formula; symmetry; functional; result
rhombohedral InGd3O6; R-3; r2SCAN; "second-order elastic constant C11 238 GPa; second-order elastic constant C12 99.0 GPa; second-order elastic constant C13 118 GPa; second-order elastic constant C33 184 GPa; second-order elastic constant C44 53.4 GPa; second-order elastic constant C14 -2.4 GPa"
trigonal Sn2Al2Sr; P-3m1; r2SCAN; "EFG V_zz (Sr) 0.02 ×10²¹ V/m²; EFG V_zz (Al) 0.24 ×10²¹ V/m²; electric field gradient asymmetry η at the aluminum nucleus 0.00; modulus of the aluminum nuclear quadrupole coupling e²Qq/h 0.837 MHz; highest Al NQR frequency 0.251 MHz; EFG V_zz (Sn) -2.38 ×10²¹ V/m²"
orthorhombic Al9Zn2La3; Immm; r2SCAN; "bare plasma frequency ω_pl 3.59 eV; √⟨v_F²⟩ 6.05 ×10⁵ m/s; ρλ 25.3 ×10⁻¹⁶ Ω m²; smallest intraband plasma frequency 3.40 eV; max. plasma freq. 3.88 eV; resistivity–mean free path product along the best axis 23.3 ×10⁻¹⁶ Ω m²"
hexagonal In3AgRh2Y3; P-62m; r2SCAN; "bare plasma frequency ω_pl 4.07 eV; √⟨v_F²⟩ 4.89 ×10⁵ m/s; ρλ 15.9 ×10⁻¹⁶ Ω m²; smallest intraband plasma frequency 3.45 eV; max. plasma freq. 5.09 eV; resistivity–mean free path product along the best axis 11.7 ×10⁻¹⁶ Ω m²"
Tl3UBr2Cl6; C2/m; r2SCAN+rVV10; "modulus of the U atomic spin moment with SO coupling 1.01 μB; total spin moment (SOC included) 0.93 μB per formula unit"
orthorhombic Ir3Ni; Imm2; r2SCAN; total magnetic moment per atom 0.48 Bohr magnetons per atom
orthorhombic In2Sr5; Ibam; r2SCAN; "Sr 4d PDOS at E_F (states/eV/Sr atom) 0.12; In 5s PDOS at E_F (states/eV/In atom) 0.001; In 5p PDOS at E_F (states/eV/In atom) 0.36"
tetragonal Zn4NiBa2; I4/mmm; r2SCAN; mean imaginary part of the interband dielectric function from 800 to 2500 nm 17
trigonal Bi2CaBa2; P-3m1; r2SCAN+rVV10; average volume per atom 42.5 A^3/atom
tetragonal RhCoW2; I4/mmm; r2SCAN; "imaginary part of the dielectric constant due to interband transitions at 3 eV 24; imaginary part of the dielectric constant due to interband transitions at 5 eV 13"
ternary skutterudite Ge3Ir2Se3; -; r2SCAN; average volume per atom 19.9 A^3/atom
tetragonal CeSr2N2Cl2; I4/mmm; r2SCAN; formation energy from the elements -1.96 eV per atom
trigonal TaMgTeO6; P-31c; HSE06; largest magnitude of the magnetisation integrated over one Te-centred atomic sphere 0.14 μB
BaCaAg2; P4/mmm; r2SCAN; "imaginary part of the dielectric constant due to interband transitions at 3 eV 7.0; imaginary part of the dielectric constant due to interband transitions at 5 eV 3.3"
Hf3TiZn12; P4/mmm; r2SCAN; "Ti–Zn nearest-neighbor distance 2.74 Å; NN Zn–Zn separation 2.74 Å; Hf–Zn nearest-neighbor distance 2.82 Å"
monoclinic Sn2MgSe4; C2; r2SCAN+rVV10; "bulk-to-shear modulus ratio 2.63; longitudinal sound velocity 2.67 km/s; v_t 1.34 km/s; average sound velocity 1.50 km/s; Debye temperature 145 K; minimum phonon thermal conductivity 0.31 W m⁻¹ K⁻¹"